Computed values

Q: What does PBE0-D3(BJ)//ωB97X-D3(BJ) give for gaseous Mo(CO)(NO)⁻ (singlet, anion of: carbonyl(nitrosyl)molybdenum)?
A: The electronic energy of the quintet relative to the singlet is 0.17 eV.

Task: estimate the ωB97M-V//ωB97X-D3(BJ) result for gaseous FeBr(CO)4⁺ (singlet, cation of: bromotetracarbonyliron) (remark: a ground state's spin is unsure).
Answer: electronic energy of the quintet relative to the singlet 0.13 eV and electronic energy of the triplet relative to the singlet 0.25 eV

Q: What does PBE0-D3(BJ)//ωB97X-D3(BJ) give for gaseous OsI4 (name: osmium tetraiodide)?
A: The electronic energy of the quintet relative to the singlet is 0.18 eV and the electronic energy of the triplet relative to the singlet is 0.29 eV.

Q: What does PBE0-D3(BJ)//ωB97X-D3(BJ) give for gaseous FeBr2(CO)4 (name: dibromotetracarbonyliron)?
A: The electronic energy of the quintet relative to the singlet is 0.91 eV.

Q: What does B2GP-PLYP-D3(BJ)//ωB97X-D3(BJ) give for gaseous RuOI⁺ (singlet, cation of: iodooxoruthenium) (remark: a ground state's spin is unsure)?
A: The electronic energy of the quintet relative to the singlet is 0.16 eV.

Q: What does B2GP-PLYP-D3(BJ)//ωB97X-D3(BJ) give for gaseous CoH2Cl (name: chlorodihydridocobalt) (remark: a ground state's spin is unsure; a species has a lower, rearranged form)?
A: The electronic energy of the quintet relative to the singlet is 0.46 eV.